LDA predicts that a neutral native Sc interstitial in N8Sc5Y3 in C2/m (32 atoms per supercell, pure elements as reference) (remark: doubtful: it includes the strain energy of another functional's geometry) has a defect formation enthalpy ΔHf of 3.58 eV.
r2SCAN predicts that a neutral Sn vacancy in AgSnBi in R-3m (24-atom cell, from the pure elements) has a defect formation enthalpy ΔHf of 1.27 eV.
r2SCAN gives a neutral Ru interstitial in Ta2RuCoSi2 in R-3m (24-atom cell, from the pure elements) a defect formation enthalpy ΔHf of -2.13 eV.
LDA predicts that a neutral Sn vacancy in Zr2Sn in I4/mmm (27-atom cell, Sn-rich) (remark: doubtful: it includes the strain energy of another functional's geometry) has a defect formation enthalpy ΔHf of 3.28 eV.
r2SCAN predicts that a neutral He interstitial in Ca4Sn3GeN8 in R-3m (32-atom cell, from the pure elements) has a defect formation enthalpy ΔHf of 2.14 eV.
r2SCAN predicts that a neutral Rh-on-Nb antisite in NbRh5Si in P4/mmm (28 atoms per supercell, pure elements as reference) has a defect formation enthalpy ΔHf of 2.95 eV.
PET-MAD-S 1.6 (machine-learned potential) predicts that a neutral In-on-Pd antisite (site 1 of 5) in In3Pd12W in P4/mmm (32 atoms per supercell, pure elements as reference) has a defect formation enthalpy ΔHf of 0.67 eV.
r2SCAN predicts that the neutral La vacancy (next to 2 O) in In2La4O in I4/mmm (35 atoms per supercell, pure elements as reference) has a defect formation enthalpy ΔHf of 1.60 eV.
PET-OMAD-S (machine-learned potential) gives a neutral C-on-B antisite in B2CLa in R-3m (48 atoms per supercell, pure elements as reference) a defect formation enthalpy ΔHf of 0.55 eV.
r2SCAN+D3(BJ) predicts that a neutral In-on-Ga antisite (site 1 of 2) in Cu3Ga4InO8 in Pmm2 (32 atoms per supercell, pure elements as reference) has a defect formation enthalpy ΔHf of 1.50 eV.
HSE06 predicts that the neutral Te vacancy (next to 1 Ca, 2 Pb and 3 Sr) in CaPbSr2Te4 in P2/m (32 atoms per supercell, pure elements as reference) (remark: doubtful: it includes the strain energy of another functional's geometry) has a defect formation enthalpy ΔHf of 3.41 eV.
r2SCAN gives the neutral Fe vacancy in CrFe4Rh in F-43m (24 atoms per supercell, pure elements as reference) (remark: doubtful) a defect formation enthalpy ΔHf of 1.32 eV.